Computed values

wurtzite BeSe, -1.5% biaxial strain in the (11-20) plane
functional: DD-r2SCANH
calculated bandgap energy: 4.48 eV
experimental value: unstrained BeSe (F-43m): band gap 4.0 eV

coloradoite (HgTe), at 8 GPa
functional: HSE06 hybrid DFT
calculated minimum direct band gap: 0.371 eV
experimental value: HgTe (F-43m) at ambient pressure: band gap 0.0 eV (300 K)

rock-salt BaTe, -1.5% biaxial strain in the (001) plane
functional: r2SCAN meta-GGA
energy relative to the unstrained structure: 5.573 meV per atom
average of the two in-plane principal stresses (tension taken as positive): -1.334 GPa

Pt₇Ni₂ in P3̄1m, at 7.5 GPa
functional: r2SCAN meta-GGA
lattice parameter a: 4.721 Å
lattice parameter c: 6.596 Å
crystal density: 19.34 g cm⁻³
average nearest-neighbor distance: 2.639 Å
shortest Pt–neighbor distance in the first coordination shell: 2.637 Å
distance from Pt to its farthest first-shell neighbor: 2.839 Å

Y4Rh4PbSi3 in I4mm
functional: PET-OMat-S (machine-learned potential)
ΔEf: -0.86 eV/atom

Cu₂Au in Immm, on the lattice of Pd2Au
functional: HSE06 hybrid DFT
calculated bandgap energy: 0.00 eV

ZrMo₂O₈ in Pmn2₁, +2% uniaxial strain along [001]
functional: DFT (PBEsol)
total (electronic + ionic) dielectric constant: 12.7

Ga₂Al₂NP₃ in C2
functional: DFT (PBEsol)
volume per atom: 17.4 Å3/atom

HfSnPt₂Se₈ in P2/m
functional: DFT-LDA
ΔEf: -0.58 eV/atom

tetragonal CHN, at 1.5 GPa
functional: rVV10
softest optical mode frequency at q = 0 (negative if unstable): 250.8 cm⁻¹

MoZn₅ in Cmmm
functional: MACE-MPA-0 (machine-learned potential)
volume per atom: 14.4 Å3/atom

WCo₂Ni in P4/mmm
functional: RPA@PBEsol
remark: doubtful: it includes the strain energy of another functional's geometry
ΔEf: 0.08 eV/atom

GaBP₂ in P3m1
functional: MN15-L
average electron effective mass: 0.38 mₑ

ordered Cd₀.₂₅Hg₀.₂₅Zn₀.₅S in R3m, -3% uniaxial strain along [11-20]
functional: DFT (PBEsol)
energy relative to the unstrained structure: 3.970 meV per atom
tension-positive uniaxial stress: -1.930 GPa

ordered Hg₀.₂Cd₀.₈S₀.₄Se₀.₆ in R3m
functional: PET-OMat-S (machine-learned potential)
arithmetic mean of the Voigt and Reuss shear moduli: 15.40 GPa
polycrystalline Young's modulus (Hill): 41.61 GPa
elastic stiffness coefficient c11: 71.97 GPa
elastic stiffness coefficient c12: 35.84 GPa
elastic stiffness coefficient c13: 31.57 GPa
elastic stiffness coefficient c33: 77.61 GPa

ordered SnPbS₀.₅SeTe₀.₅ in Pmm2
functional: PET-MAD-S 1.6 (machine-learned potential)
volume per atom: 30.2 Å3/atom